crystal, space group, functional, remark, intrinsic a-axis conductivity per unit relaxation time (σ_a/τ) at T = 300 K [×10¹⁸ per Ω m s], intrinsic a-axis conductivity per unit relaxation time (σ_a/τ) at T = 600 K [×10¹⁸ per Ω m s], intrinsic a-axis conductivity per unit relaxation time (σ_a/τ) at T = 900 K [×10¹⁸ per Ω m s], intrinsic c-axis conductivity normalised by the relaxation time τ at 300 K [×10¹⁸ per Ω m s], intrinsic c-axis conductivity normalised by the relaxation time τ at 600 K [×10¹⁸ per Ω m s], intrinsic c-axis conductivity normalised by the relaxation time τ at 900 K [×10¹⁸ per Ω m s]
Ca5Ge3, I4/mcm, r2SCAN with spin–orbit coupling, "The undoped crystal's own electrons and holes change the coefficient by 10 μV/K or more up to 10²¹ per cm³ at 300 K, up to 10²¹ at 600 K and up to 10²¹ at 900 K, and the second set's often at heavier doping and lower temperature too. Those values, of which some even have their sign reversed, hang on the overlap, and on giving electrons and holes the same relaxation time. r2SCAN can close a real gap. HSE06 gives these bands no gap", 12, 19, 27, 12, 12, 14